Calculated properties

We ran transition-state theory on rev-vdW-DF2//r2SCAN+rVV10 (no better than guessing on published processes) on the initial uptake of HfI4 after the inhibitor (dimethylamino)trimethylsilane (100 Pa; a layer with a one-molecule gap in each cell wherever it stays) on bare Cu(111) vs. a-HfO2 (6.7 OH/nm²) (precursor pressure of 10 Pa) (remark: this method missed its lab check on sticking probabilities; first steps on ideal surfaces, not a film's selectivity; one patch of a glass that a learned potential made; this approach missed its lab check on selectivity; uptake on Cu(111) may be too high; uptake on HfO2 is rough) and found that its log10 of the uptake rate on Cu(111) over that on HfO2 (150 °C) is 3.1 and its log10 of the uptake rate on Cu(111) over that on HfO2 (250 °C) is 3.6.
When an adsorbed Cp layer on the Si-terminated NiSi2(111) surface (1.54 nm² surface supercell) is calculated with rev-vdW-DF2, the work function (0.7 per nm²) is 4.57 eV, the mean Bader charge per adsorbate (0.7 per nm²) is -0.53 e, the work function (1.3 per nm²) is 4.15 eV, the mean Bader charge per adsorbate (1.3 per nm²) is -1.55 e, the work function (2.0 per nm²) is 3.99 eV and the mean Bader charge per adsorbate (2.0 per nm²) is -1.55 e.
We ran r²SCAN on substitutional germanium (Ge_Zn) with additional hydrogen near the a-HfO2/a-InGaZn4O7 heterointerface (2.3 Å from interface 1 on the amorphous InGaZn4O7 side) (remark: one site in one model; this method missed its lab check) and found that its O-H bond length (charge state +3) is 0.974 Å, its harmonic O-H stretch wavenumber (charge state +3) is 3604 cm-1, its anharmonic O-H stretch wavenumber (charge state +3) is 3411 cm-1, its harmonic O-D stretch wavenumber (charge state +3) is 2624 cm-1 and its anharmonic O-D stretch wavenumber (charge state +3) is 2521 cm-1.
When an O atom (in C10H14CuO4; bonded to C and Cu, and to Mo of the surface) of the adsorbed product of the step Cu(acac)2 → Cu(acac)* + acac* on clean Mo(110) (at a coverage of 0.89/nm²) is calculated with PBEsol ΔSCF on r2SCAN+rVV10 geometries (remark: not checked against measurements; the product may have lower forms), the core-level O 1s binding-energy shift (relative to O bonded to 2 H in gaseous H2O, after adding the adsorbate-free surface's work function) is -3.68 eV.
We ran r²SCAN on the (Cd_{Ga} + Si_{Ga}) complex in hexagonal gallium mononitride (M_tot = 1 μ_B at q = +1, M_tot = 0 μ_B at q = 0) (remark: one charge would lose its carrier to a band; depends on the cell's size; such barriers missed their lab check, and real ones can be far lower) and found that its classical capture barrier from the configuration-coordinate curves (hole capture at charge 0) is 0.13 eV and its Marcus capture barrier (hole capture at charge 0) is 0.13 eV.
When the etch step (*Si)GeH2F → *SiF + GeH2(g) (GeH2 leaving) on hydrogen-terminated silicon (111) with one Si-H bond per top-layer atom (1.15 nm² supercell) is calculated with HSE06-D3(BJ)//r2SCAN+rVV10 (remark: its k-points omit Γ, so the gap may be too wide; the saddle covers only part of the step), the calculated gap of the thin slab with its surface states (at the transition state) is 1.83 eV.
We ran DD-RSH-CAM on N on O's site in ferroelectric LiTaO3 (R3c) (remark: an unsure finite-size correction; this method missed its lab check) and found that its transition level above valence band (+5/+4) is 2.46 eV and its transition level below conduction band (+5/+4) is 4.16 eV.
When the reaction Ta(NH)Cl* → TaCl* + NH* on N-terminated ε-TaN(10-11) is calculated with r2SCAN+rVV10//rev-vdW-DF2 (remark: the same calculation in rev-vdW-DF2 missed its lab check; the saddle has no imaginary mode on a rigid slab), the activation barrier from the adsorbed reactant is 0.88 eV.
When N on O's site in amorphous InGaZnO4 of low density (4.75 g/cm³) (at an O site originally bonded to Ga at 1.83 Å, In at 2.10 Å, In at 2.21 Å, Fermi level at the conduction band minimum, against ½N2 and ½O2) is calculated with r²SCAN (remark: a learned potential made the glass; not checked against measurements, and a related check on crystals missed; a single hole may be bound too weakly; one site in one model), the formation energy (charge 0) is 4.55 eV.
We ran r²SCAN on tetragonal (P42/nmc) ZrO2 with Ti on 6.25% of the cation sites (clamped to the polar phase's (001) plane at -1% biaxial strain, in its own lowest orientation, one quasi-random Zr30Ti2O64 cell) (remark: not checked against measurements) and found that its mean optical permittivity is 5.13.
When Rh(cyclo[CCHCHCHCH]) adsorbed on Si-terminated MnP-type RhSi(011) (axes b < a < c) is calculated with r2SCAN+rVV10//rev-vdW-DF2 (remark: the same calculation in rev-vdW-DF2 missed its lab check), the formation energy (against Rh(s), CH4(g) and H2(g)) is 5.71 eV.
When gaseous IrH3 (name: iridium trihydride) is calculated with r2SCAN-D4//ωB97X-D3(BJ) (remark: not checked against measurements), the adiabatic ionization energy is 8.90 eV, the vertical electron affinity is 0.47 eV, the adiabatic electron affinity is 0.84 eV and the anion vertical detachment energy is 2.19 eV.